Calculated properties

- aqueous [Ni(C10H12N2O8)(H2O)]²⁻, octahedral, triplet, ligand bound by 2 amine N and 3 carboxyl O; ligand, in any protonation state: ethylenediaminetetraacetate: ωB97M-V/SMD//B3LYP-D4 with no outer waters (remark: a species may have a lower form) minimum WBI of the Ni–O bonds to the ligand's carboxyl donor atoms 0.17, largest nickel–carboxyl oxygen Wiberg bond order 0.18, lowest Wiberg bond order from Ni to the ligand's amine N 0.17, highest Wiberg bond order from Ni to the ligand's amine N 0.19, Wiberg bond index for Ni–O(aqua) 0.17
- trivalent silicon defect bonded to three carbon atoms near the interface of SiO₂ on the polar faces of 4H-SiC, 0.8 Å into the 4H-SiC from interface 1, the Si face, (0001), of 4H-SiC against SiO2, total charge 0, reaction: Si• + HF → Si-F + H: r2SCAN + harmonic transition-state theory (remark: one path at one site in one model; the released atom ends up bonded, not free; more than one step, with one saddle converged; only H's modes are counted; no tunnelling; not checked against measurements) k_H/k_D for the forward reaction at 125 °C 5.6, k_H/k_D for the forward reaction at 400 °C 2.8, reverse-rate isotope ratio, H over D, at T = 125 °C 3.1, reverse-rate isotope ratio, H over D, at T = 400 °C 2.0